At the rev-vdW-DF2 level, one As atom filling a monovacancy 4.2 Å beneath the Ru(0001) surface shows an As height above the topmost atoms of the clean surface of -4.21 angstrom, an off-centre displacement of the arsenic atom of 0.02 angstrom, a closest arsenic–ruthenium contact distance of 2.67 angstrom, a Bader charge on As of -0.08 e and a greatest distance moved by a host atom of 0.05 angstrom.

At the CCSD(T)//ωB97X-D3(BJ) level, the gas-phase dissociative ionization e⁻ + SiCl2(NCMe) → SiCl(NCMe) + Cl⁺ + 2 e⁻ (NCMe: acetonitrile) (remark: not checked against measurements) shows a thermochemical threshold at 0 K of 17.04 eV.

At the scalar-relativistic r2SCAN level, the Mn + Ta system (two neutral atoms in free space) (lowest state found, referenced to the free atoms) (remark: not checked against measurements) shows a potential energy of interaction with the atoms 0.3 Å apart of 10045.4 eV, a potential energy of interaction with the atoms 0.35 Å apart of 6672.6 eV, a potential energy of interaction with the atoms 0.4 Å apart of 4518.3 eV, a potential energy of interaction with the atoms 0.45 Å apart of 3135.5 eV, a potential energy of interaction with the atoms 0.5 Å apart of 2235.9 eV and a potential energy of interaction with the atoms 0.6 Å apart of 1202.8 eV.

According to RPBE//r2SCAN+rVV10, the reaction O(surface) + F2(g) → 2 F(surface) + 1/2 O2(g) on fluorinated α-Al2O3(0001), with 15.3 bridging F per nm², after replacing 1.5 O per nm² by 2 F each (1.37 nm² cell) (remark: not checked against measurements; a rebuilt layer, which a real surface needn't reach) has a mean differential reaction energy over the range from zero to this coverage of -3.25 eV.

According to r2SCAN ΔSCF on r2SCAN+rVV10 geometries, a C atom (in CH3; bonded to 3 H, and to Ga of the surface) of reacted GaMe3 (split into C2H6Ga (on As) and CH3 (on Ga)) on clean GaAs(110) (0.74 nm⁻² coverage) (remark: its lab check passed, but had no case like this; other products may be lower) has a C 1s core-level binding energy (CLBE, from the surface's pre-adsorption vacuum level, aligned to one measured peak) of 288.03 eV.

At the ωB97M-V without VV10//ωB97X-D3(BJ) level, gaseous MgH(OiPr) (name: hydrido(isopropoxo)magnesium) shows a dipole moment of 0.19 D.

According to r2SCAN on r2SCAN+rVV10 geometries, an O atom (in OH; bonded to H, and to 3 Cu of the surface) of reacted HO2 (split into OH (on Cu) and O (on Cu)) on clean Cu(111) (1.14 nm⁻² coverage) (remark: other products may be lower) has a net Bader charge of the oxygen atom in the ground state of -1.26 e, a Bader charge of O with the core hole (hole charge included) of -0.87 e and an increase in the adsorbate's Bader electron population with the core hole (an overestimate of the charge transfer) of 0.47.

At the PBEsol + transition-state theory with r2SCAN vibrations level, interstitial silicon in Ru2Si (space group Pnma, no. 62) (remark: the same calculation in r2SCAN missed its lab check on diffusion in compounds; a lower path may exist) shows a log10(D_defect,a / cm² s⁻¹) at 300 °C of -10.3.

According to r2SCAN + Kubo-Greenwood on PBEsol geometries, N randomly substituted for C in TaC (space group Fm-3m, no. 225) (c = 5.8/100 per lattice site, or 12% relative to C sites only, static ions, directional average) (remark: not checked against measurements) has a ρ0 of 13.2 μΩ·cm and a concentration-normalised residual resistivity of the defects of 2.3 μΩ cm per % of sites.

At the HSE06 on r2SCAN geometries level, an O atom (bonded to 1 In, 1 Ga and 1 Zn at 1.79 to 2.07 Å) in amorphous InGaZnO4 (cooled at 270 K/ps) (defect-free, quenched sample 1) (remark: such values missed their lab check; a learned potential made the glass) shows a ¹⁷O C_Q of 5.15 MHz.

At the r2SCAN molecular dynamics level, a PKA on the N sublattice of Si3N4 (β-Si3N4, PKA on a threefold axis and bonded to 3 Si, 182-atom supercell, 0 K, recoil direction ~3° from [-1010], 50° from the direction to a bonded neighbor, impact parameter 1.3 Å with the Si atom 1.1 Å ahead, single trajectory, recoil energy 14.3 eV) shows a time at which the potential energy reaches its maximum of 45.0 fs, a distance between the recoiling atom and its original site at the time of maximum PE of 2.19 angstrom, a d_min(N–N) reached in the cell of 1.42 angstrom, a shortest N-Si interatomic distance in the supercell during the trajectory of 1.44 angstrom and a d_min(Si–Si) reached in the cell of 2.26 angstrom.

According to r2SCAN+rVV10, a C atom (in a molecule with no bond to the surface; bonded to O and Co; one of 2 alike) of intact adsorbed CoCp(CO)2 on α-cristobalite SiO2(101) with 4.9 single silanols per nm² (coverage 0.61 per nm²) has a C-O bond distance of 1.15 angstrom, a C-Co bond distance of 1.72 angstrom and a height relative to the topmost heavy atom of the surface before adsorption of 2.6 angstrom.

At the PBE0-D3(BJ)/SMD//B3LYP-D4 level, the aqueous cleavage of the B-O bond of [B(OH)2F-OSiH3]⁻ (a cluster model of borosilicate glass) by water (helped by H3PO4) (3 further explicit waters, etchant at 1 mol/L, dissociative path) (remark: this method missed its lab check) shows a Gibbs energy of activation at 25 °C taken as the largest increase from the reactants or any preceding minimum of 32.9 kJ/mol and a log10 of the per-bond transition state theory rate in s⁻¹ at 25 °C in 1 M etchant of 7.0.

According to B3LYP-D4/C-PCM with no outer waters, aqueous [Hf(C2H4NO2)(OH)4]⁻ (distorted octahedral, singlet, ligand bound by 1 amine N and 1 carboxyl O; ligand, in any protonation state: glycinate) has a distance from the most positive H to its bonded O atom of 0.967 angstrom, a zero-point energy of 307.4 kJ/mol and a number of atoms directly bonded to the hafnium atom of 6.

At the rev-vdW-DF2//r2SCAN+rVV10 level, the reaction GaMe3 → C3H8Ga* + H* (by C-H scission; GaMe3 = trimethylgallium) at a full inhibitor layer of (dimethylamino)trimethylsilane (bound by SiMe3(NMe2) → SiC5H14N* + ½ H2; 2.0 per nm²) on clean Mo(110) (surface cell area 1.54 nm²) (remark: not checked against measurements; other bonds change too; the inhibitors move aside, over an unknown barrier; the top may be a constrained point on the way into the layer) shows an apparent barrier (transition state vs. separated reactants) of 0.38 eV and a change in transition-state energy due to the inhibitor (inhibited − uninhibited, most favorable site on each) of 1.58 eV.

According to LAK on r2SCAN geometries, an O atom (bonded to 1 In and 2 Ga; to 2 In and 2 Ga without the defect; 2.57 Å from the defect) at an O vacancy holding one H (charge +1; as H on metal; the missing O was bonded to 1 In and 2 Ga; nearest metals Ga at 1.7 Å, In at 2.2 Å, Ga at 2.4 Å, Ga at 2.7 Å and Ga at 3.5 Å) in a-In-Ga-O (cation ratio In:Ga = 3:1) (remark: such values missed their lab check; a learned potential made the glass) has a ¹⁷O C_Q of 4.96 MHz.